DFT results

[PBEsol on HSE06 geometries] OZn, Sn dopant on a Zn site next to an Ag dopant on a Zn site, charge +2, spin 1/2, about C1 symmetry, nucleus: Zn with 4 O at 1.94 to 2.00 Å, 3.05 Å from the atom with the most spin (remark: the isotropic part lacks core polarization): isotropic ⁶⁷Zn hyperfine coupling a = -6.90 MHz, axial ⁶⁷Zn hyperfine coupling b (A∥ = a + 2b) = -2.02 MHz
[r2SCAN on HSE06 geometries] beta-Ga2O3, Zn dopant on a Ga site next to a Ca dopant on a Ga site, charge -1, spin 1/2, on the Ga site with 4 O at a mean 1.84 Å and the Ga site with 6 O at a mean 2.00 Å, about C1 symmetry, nucleus: Zn with 4 O at 1.88 to 1.97 Å, part of the defect, 1.97 Å from the atom with the most spin (remark: the isotropic part lacks core polarization): isotropic ⁶⁷Zn hyperfine coupling a = -15.6 MHz, axial ⁶⁷Zn hyperfine coupling b (A∥ = a + 2b) = -2.76 MHz